Calculated properties

Within scalar-relativistic Hartree-Fock, a pair of neutral I and Lu atoms in vacuum (lowest electronic state found, relative to the separate atoms) (remark: not checked against measurements) is found to have an E_int at R = 0.4 Å of 8220.6 eV, an E_int at R = 0.45 Å of 5649.7 eV, an E_int at R = 0.5 Å of 4009.9 eV, an E_int at R = 0.6 Å of 2177.4 eV, an E_int at R = 0.7 Å of 1246.2 eV and an E_int at R = 0.8 Å of 738.8 eV.

a pair of neutral Ni and Bi atoms in vacuum (lowest electronic state found, relative to the separate atoms) was studied in scalar-relativistic LDA (remark: not checked against measurements), where its E_int at R = 0.8 Å equals 499.1 eV and its E_int at R = 0.9 Å equals 307.1 eV.

Within scalar-relativistic MP2, an isolated pair of neutral Cr and Sr atoms (lowest electronic state found, relative to the separate atoms) (remark: not checked against measurements) is found to have an E_int at R = 1.6 Å of 8.779 eV, an E_int at R = 2 Å of 3.453 eV, an E_int at R = 2.2 Å of 1.931 eV, an E_int at R = 2.4 Å of 0.977 eV, an E_int at R = 2.6 Å of 0.375 eV and an E_int at R = 2.8 Å of 0.017 eV.

Within scalar-relativistic ωB97M-V, an isolated pair of neutral Si and Sc atoms (lowest electronic state found, relative to the separate atoms) (remark: not checked against measurements) is found to have an E_int at R = 0.15 Å of 10322.6 eV, an E_int at R = 0.2 Å of 5912.9 eV, an E_int at R = 0.25 Å of 3738.6 eV, an E_int at R = 0.3 Å of 2567.0 eV, an E_int at R = 0.35 Å of 1793.2 eV and an E_int at R = 0.4 Å of 1260.2 eV.

Within scalar-relativistic ωB97M-V, a pair of neutral He and N atoms in vacuum (lowest electronic state found, relative to the separate atoms) (remark: not checked against measurements) is found to have an E_int at R = 2 Å of 0.259 eV, an E_int at R = 2.2 Å of 0.116 eV, an E_int at R = 2.4 Å of 0.051 eV and an E_int at R = 2.6 Å of 0.021 eV.

Within scalar-relativistic ωB97M-V, a pair of neutral Cu and Cs atoms in vacuum (lowest electronic state found, relative to the separate atoms) (remark: not checked against measurements) is found to have an E_int at R = 1.4 Å of 27.88 eV, an E_int at R = 1.5 Å of 18.16 eV, an E_int at R = 1.6 Å of 11.73 eV, an E_int at R = 1.8 Å of 4.647 eV, an E_int at R = 2 Å of 1.474 eV and an E_int at R = 2.2 Å of -0.046 eV.

an isolated pair of neutral V and Pt atoms (lowest electronic state found, relative to the separate atoms) was studied in scalar-relativistic LDA (remark: not checked against measurements), where its E_int at R = 0.7 Å equals 701.1 eV, its E_int at R = 0.8 Å equals 399.1 eV and its E_int at R = 0.9 Å equals 233.7 eV.

a pair of neutral S and Rh atoms in vacuum (lowest electronic state found, relative to the separate atoms) was studied in scalar-relativistic ωB97M-V (remark: not checked against measurements), where its E_int at R = 2 Å equals -3.648 eV.

an isolated pair of neutral Mn and Ir atoms (lowest electronic state found, relative to the separate atoms) was studied in scalar-relativistic Hartree-Fock (remark: not checked against measurements), where its E_int at R = 0.7 Å equals 716.6 eV, its E_int at R = 0.8 Å equals 405.1 eV and its E_int at R = 0.9 Å equals 237.8 eV.

Within scalar-relativistic CCSD(T), an isolated pair of neutral Ne and Hg atoms (lowest electronic state found, relative to the separate atoms) (remark: not checked against measurements) is found to have an E_int at R = 0.6 Å of 684.5 eV, an E_int at R = 0.7 Å of 403.8 eV, an E_int at R = 0.8 Å of 248.5 eV, an E_int at R = 0.9 Å of 157.8 eV, an E_int at R = 1 Å of 102.8 eV and an E_int at R = 1.1 Å of 67.64 eV.

an isolated pair of neutral S and Lu atoms (lowest electronic state found, relative to the separate atoms) was studied in scalar-relativistic ωB97M-V (remark: not checked against measurements), where its E_int at R = 0.6 Å equals 858.0 eV, its E_int at R = 0.7 Å equals 502.4 eV, its E_int at R = 0.8 Å equals 310.5 eV, its E_int at R = 0.9 Å equals 194.8 eV, its E_int at R = 1 Å equals 122.3 eV and its E_int at R = 1.1 Å equals 77.55 eV.

Within scalar-relativistic LDA, a pair of neutral Sb and Bi atoms in vacuum (lowest electronic state found, relative to the separate atoms) (remark: not checked against measurements) is found to have an E_int at R = 0.4 Å of 9066.9 eV, an E_int at R = 0.45 Å of 6377.7 eV, an E_int at R = 0.5 Å of 4644.7 eV, an E_int at R = 0.6 Å of 2619.4 eV, an E_int at R = 0.7 Å of 1526.2 eV and an E_int at R = 0.8 Å of 928.6 eV.